DFT results

We ran transition-state theory on HSE06-D3(BJ)//r2SCAN+rVV10 with a CCSD(T) cluster correction on the etch step (*Si)(*SiH)2SiF + HCl(g) → (*Si)(*SiH)SiClF + *SiH2 (HCl breaking the Si-Si chain bond) on Si(110), with one H on each top Si atom (1.25 nm² cell) (remark: r2SCAN+rVV10 missed its lab check on barriers) and found that its log10 of the rate of crossing the barrier in s⁻¹ (from the gas at 1 Torr, per free site, 25 °C) is -28.0, its log10 of the rate of crossing the barrier in s⁻¹ (from the gas at 1 Torr, per free site, 250 °C) is -14.7, its log10 of the rate of crossing the barrier in s⁻¹ (from the gas at 1 Torr, per free site, 600 °C) is -7.5, its log10 of the rate constant of crossing the barrier in s⁻¹ (from the adsorbed state, 25 °C) is -21.9 and its log10 of the rate constant of crossing the barrier in s⁻¹ (from the adsorbed state, 250 °C) is -7.4.
When the etch step (*O)3Si(CH3) + HCl(g) → (*O)3SiCl + CH4(g) (HCl replacing CH3) on amorphous SiO2 with 4.1 × 10¹⁴ Si-CH3 groups/cm² (at the Si that starts bonded to O at 1.62, O at 1.64, O at 1.67 and C at 1.85 Å, whose 1.85 Å bond breaks, 1.45 nm² cell) is calculated with transition-state theory on RPBE//r2SCAN+rVV10 (remark: r2SCAN+rVV10 missed its lab check on barriers; may include the release of crowding strain; one patch of a glass that a learned potential made; one site of one small amorphous model), the log10 of the rate of crossing the barrier in s⁻¹ (from the gas at 1 Torr, per free site, 25 °C) is -31.7, the log10 of the rate of crossing the barrier in s⁻¹ (from the gas at 1 Torr, per free site, 250 °C) is -17.0 and the log10 of the rate of crossing the barrier in s⁻¹ (from the gas at 1 Torr, per free site, 600 °C) is -9.1.